Calculated properties

Formula & Space group & Functional & Remark & Net magnetic moment [μB per atom] \\
\hline
B₂CSe & No. 122 & r2SCAN & - & 0.0 \\
H₄Na₄O₃ & No. 6 & PBE & - & 0.0 \\
CaMo₆S₆Se₂ & No. 148 & r2SCAN & the magnetic order is undecided & 0.1 \\
ClF₆NbRb₂ & No. 42 & HSE06+D3 & - & 0.0 \\
NP-LaPtSn & - & PBEsol & - & 0.0 \\
LiO₄SbSi & No. 4 & r2SCAN+U & - & 0.0 \\
barium indate & No. 46 & r2SCAN & - & 0.0 \\
ZnSc2S4 & Fd-3m & HSEsol & - & 0.0 \\